MACE-MPA-0 (machine-learned potential) run on Cr6CdGe in Pm-3, -0.8% biaxial strain parallel to (001) finished: volume = 12.8 Å³ per atom
GGA-PBEsol run on ordered Ta0.8Nb0.2C in R-3m finished: volume = 11.0 Å³ per atom
GGA-PBE run on γ-MoC in P-6m2 finished: volume = 10.4 Å³ per atom
EAM (force field) run on TaWCo6 in P-6m2, uniaxial strain ε = -1.2% along [11-20] finished: volume = 12.3 Å³ per atom